DFT results

## GeSi5N8 (Pm), neutral Si vacancy (site 4 of 5), 28-atom cell
LDA results
remark: doubtful: the moment doesn't fit the electron count, so bands are partly filled on this k-mesh
net spin magnetisation per cell: 3.365 Bohr magnetons
largest on-site spin moment: 0.628 Bohr magnetons

## Li2TaNbO6 (R3), neutral Li vacancy (site 2 of 2), 40-atom cell
vdW-DF-C09 results
net spin magnetisation per cell: 1 Bohr magnetons
largest on-site spin moment: 0.131 Bohr magnetons

## AlBP₂, point defect Si_Al in a sheet, site fraction 1/8
PBEsol results
net spin magnetisation per cell: 1 Bohr magnetons
largest on-site spin moment: 0.119 Bohr magnetons

## BMgNaO₃ (#15), point defect V_Na (q = 0), 36-atom host supercell
r2SCAN results
remark: doubtful: the moment doesn't fit the electron count, so bands are partly filled on this k-mesh
net spin magnetisation per cell: 0.779 Bohr magnetons
largest on-site spin moment: 0.072 Bohr magnetons

## GeSi9 (Cm), neutral Si vacancy (site 7 of 9), 30-atom cell
r²SCAN+rVV10 results
remark: doubtful: the moment doesn't fit the electron count, so bands are partly filled on this k-mesh
net spin magnetisation per cell: 1.705 Bohr magnetons
largest on-site spin moment: 0.169 Bohr magnetons

## Li2MgPb (P63/mmc), neutral Mg vacancy, 24-atom cell
r2SCAN results
remark: doubtful: the moment doesn't fit the electron count, so bands are partly filled on this k-mesh
net spin magnetisation per cell: 1.188 Bohr magnetons
largest on-site spin moment: 0.091 Bohr magnetons

## β-AlGaO3 (C2/m), Zn substituting for Al, 16.7% Zn
PBEsol results
net spin magnetisation per cell: 1 Bohr magnetons
largest on-site spin moment: 0.202 Bohr magnetons

## O₈S₂V (#146), point defect Liᵢ (q = 0), 33-atom host supercell
r²SCAN+D3(BJ) results
net spin magnetisation per cell: 4 Bohr magnetons
largest on-site spin moment: 1.291 Bohr magnetons

## GeO₆Si₂ (#5), point defect Al_Si, 25% Al substitution
PBE+D3(BJ) results
net spin magnetisation per cell: 1 Bohr magnetons
largest on-site spin moment: 0.274 Bohr magnetons

## ordered GaTe₀.₅Se₀.₅ (#156), point defect As_Se (site 2 of 4), 25% As substitution
PBE+D3(BJ) results
remark: doubtful
net spin magnetisation per cell: 0.102 Bohr magnetons
largest on-site spin moment: 0.038 Bohr magnetons

## In₂Ga₅As₇ (indium gallium arsenide) (#1), point defect V_In (q = 0) (site 2 of 2), 28-atom host supercell
LDA results
remark: doubtful
net spin magnetisation per cell: 0.000 Bohr magnetons
largest on-site spin moment: 0.000 Bohr magnetons

## Li₃PS₄ (#121), point defect V_Li (q = 0) (site 2 of 2), 32-atom host supercell
r2SCAN results
net spin magnetisation per cell: 1 Bohr magnetons
largest on-site spin moment: 0.062 Bohr magnetons

## HfSnZr2O6S2 (Fmm2), Cu substituting for Zr, 1 in 4
r2SCAN results
net spin magnetisation per cell: 1 Bohr magnetons
largest on-site spin moment: 0.605 Bohr magnetons

## ordered InAs₀.₂₅P₀.₇₅ (#215), point defect V_As (q = 0), 32-atom host supercell
LDA results
remark: doubtful
net spin magnetisation per cell: 0.075 Bohr magnetons
largest on-site spin moment: 0.008 Bohr magnetons

## γ-Ge₃N₄ (#227), vanadium-for-germanium substitution (4-fold site), site fraction 1/12
r2SCAN results
net spin magnetisation per cell: 1 Bohr magnetons
largest on-site spin moment: 0.982 Bohr magnetons

## GaAlP2 (P3m1), neutral Ga vacancy, 36-atom cell
PBE0 results
remark: doubtful
net spin magnetisation per cell: 3 Bohr magnetons

## AlO₄P (#82), point defect V_P (q = 0), biaxial ε∥ = -1.5% on (001), 48 atoms/cell
r2SCAN results
net spin magnetisation per cell: 5 Bohr magnetons
largest on-site spin moment: 1.065 Bohr magnetons

## Na₃CuO₂ (sodium copper oxide) (#72), point defect V_Na (q = 0) (4-fold site), 24-atom host supercell
PBEsol results
net spin magnetisation per cell: 1 Bohr magnetons
largest on-site spin moment: 0.265 Bohr magnetons

## RuCoSi (ruthenium cobalt silicide) (#189), point defect Ni_Ru, 16.7% Ni substitution
PBEsol results
remark: doubtful
net spin magnetisation per cell: 6.441 Bohr magnetons

## ScZnAlO₄ (scandium zinc aluminum oxide) (#160), point defect Li_Zn, -3% biaxial strain in the (0001) plane (indexed on the ordered cell), 1 in 4
AM05 results
remark: doubtful
net spin magnetisation per cell: 0.000 Bohr magnetons
largest on-site spin moment: 0.000 Bohr magnetons

## SnSiO4 (C2221), Cl substituting for O (site 2 of 2), 6.25% Cl
PBEsol results
net spin magnetisation per cell: 1 Bohr magnetons

## 24R-SiC (R3m), In substituting for Si (site 6 of 8), 12.5% In
LDA results
remark: doubtful
net spin magnetisation per cell: 0.210 Bohr magnetons
largest on-site spin moment: 0.099 Bohr magnetons

## YGa₂N₃ (yttrium gallium nitride) (#156), point defect Zn_Ga (site 2 of 2), site fraction 1/8
PBE results
net spin magnetisation per cell: 0.998 Bohr magnetons
largest on-site spin moment: 0.162 Bohr magnetons

## H₂MnO₂ (#12), point defect Bi_Mn, site fraction 1/6
rev-vdW-DF2 results
net spin magnetisation per cell: 3.998 Bohr magnetons
largest on-site spin moment: 4.473 Bohr magnetons

## Ca2NI (R-3m), neutral N vacancy, 28-atom cell
PBE results
remark: doubtful: the moment doesn't fit the electron count, so bands are partly filled on this k-mesh
net spin magnetisation per cell: 0.555 Bohr magnetons
largest on-site spin moment: 0.016 Bohr magnetons

## zircon-type LuO₄V, point defect v_V (q = 0), 36-atom host supercell
r²SCAN+D3(BJ) results
net spin magnetisation per cell: 5 Bohr magnetons
largest on-site spin moment: 1.085 Bohr magnetons

## HfSiC2 (P3m1), N substituting for C (next to 1 Si), 1 in 16
r2SCAN results
net spin magnetisation per cell: 0.999 Bohr magnetons
largest on-site spin moment: 0.096 Bohr magnetons

## ZnN2O6 (Pa-3), Au substituting for Zn, 1 in 4
RPBE results
net spin magnetisation per cell: 1 Bohr magnetons
largest on-site spin moment: 0.497 Bohr magnetons

## Mo2S3Se (P3m1), P substituting for S (site 1 of 3), 16.7% P
HSE03 results
remark: doubtful
net spin magnetisation per cell: 0.140 Bohr magnetons
largest on-site spin moment: 0.112 Bohr magnetons

## MnBi₂Te₄ (manganese bismuth telluride) (#166), point defect I_Te (next to 3 Mn), site fraction 1/16
LDA results
remark: doubtful: the moment doesn't fit the electron count, so bands are partly filled on this k-mesh
net spin magnetisation per cell: 19.53 Bohr magnetons
largest on-site spin moment: 4.055 Bohr magnetons

## K₂S₂Se (#9), point defect P_Se, site fraction 1/6
r2SCAN results
net spin magnetisation per cell: 1 Bohr magnetons
largest on-site spin moment: 0.211 Bohr magnetons

## ordered Mg₀.₅Zn₀.₅O (#156), point defect V_Zn (q = 0), 36-atom host supercell
PBE results
net spin magnetisation per cell: 2 Bohr magnetons
largest on-site spin moment: 0.265 Bohr magnetons